First-principles data

Compound & Space group & System & Method & Density of states within about 0.4 eV of the Fermi level [states/eV per atom] \\
\hline
Ga$_4$N$_3$As & No. 8 & - & PBE & 0.067 \\
YSc3AlInAs6 & Pmm2 & neutral As vacancy (site 5 of 6), 24-atom cell & LDA & 0.330 \\